Simulation summary

At the rev-vdW-DF2//r²SCAN+rVV10 level, the reaction O-Ge(OMe)3* + Te(SiMe3)2 → O-Ge(OMe)2(Te(SiMe3))* + SiMe3(OMe) (ligand swap with a co-reactant; following O-H* + Ge(OMe)4 → O-Ge(OMe)3* + MeOH; the grafted Ge is bonded to one O of the surface) on α-cristobalite SiO₂(101) surface with 4.9 single silanol groups/nm² (1.63 nm² supercell) (remark: not checked against measurements) shows an initial-state adsorption energy ΔE_ads (negative if energetically favourable) of -0.76 eV, a ΔE from infinitely separated reactants to infinitely separated products of -1.12 eV, a final-state energy with the by-product desorbed, referenced to the isolated reactants (best site found) of -1.20 eV, a pre-desorption reaction energy E_rxn (vs. separated reactants) of -1.60 eV and a desorption energy E_des of the gaseous product of 0.49 eV.

According to RPBE//r²SCAN+rVV10, the reaction N-Si(SiCl3)Cl2* + N2H4 → N-Si(SiCl3)Cl(NHNH2)* + HCl (co-reactant's ligand exchange; following N-H* + Si2Cl6 → N-Si(SiCl3)Cl2* + HCl; the grafted Si is bonded to one NH of the surface; SiCl3 = trichlorosilyl) on β-Si₃N₄(0001) with mixed NH₂ (6.0 per nm²) and NH (6.0 per nm²) termination (1.50 nm² surface cell) (remark: not checked against measurements) has a binding energy before reaction (negative if bound) of 0.06 eV, a reaction energy after desorption of the gaseous product, relative to the separated reactants of 0.63 eV, a best-site reaction energy including product desorption, from separated reactants to separated products (best of the sites found) of 0.42 eV, a pre-desorption reaction energy, from separated reactants to adsorbed products of 0.05 eV and an E_des of the gaseous product of 0.58 eV.

At the ωB97M-V//r²SCAN+rVV10 with a CCSD(T) cluster correction level, the reaction Si-H* + SiH3(NiPr2) → Si-SiH3* + HNiPr2 (ligand exchange on a hydrogen-ended surface) on H-terminated Si(110) with one H per top-layer Si atom (1.25 nm² surface cell) (remark: not checked against measurements) shows a binding energy before reaction (negative if bound) of -0.53 eV, a reaction energy after desorption of the gaseous product, relative to the separated reactants of 0.09 eV, a pre-desorption reaction energy, from separated reactants to adsorbed products of -0.29 eV and an E_des of the gaseous product of 0.38 eV.

At the r²SCAN+rVV10 level, the reaction O-H* + WF6 → O-WF5* + HF (first ligand exchange) on hydroxylated α-Al₂O₃(0001) surface bearing 5.1 terminal OH and 5.1 bridging OH per nm² (1.37 nm² supercell) (remark: not checked against measurements) shows an initial-state adsorption energy ΔE_ads (negative if energetically favourable) of -1.06 eV, a ΔE from infinitely separated reactants to infinitely separated products of -0.66 eV, a pre-desorption reaction energy E_rxn (vs. separated reactants) of -1.71 eV and a desorption energy E_des of the gaseous product of 1.05 eV.

At the HSE06-D3(BJ)//r²SCAN+rVV10 level, the etch step (*Ge)2(*GeBr)GeBr + F2(g) → (*Ge)2GeBrF + *GeBrF (F2 breaking the Ge-Ge dimer bond) on Ge(100)-2×1 with the dangling bond of every dimer atom saturated by one Br (1.28 nm² surface cell) (remark: not checked against measurements) shows a binding energy of the reactant to the surface (negative if bound) of 0.06 eV, a product energy minus the sum of the isolated reactant energies of -5.31 eV and a relative energy of the product at the best site found (separated reactants as zero) of -6.06 eV.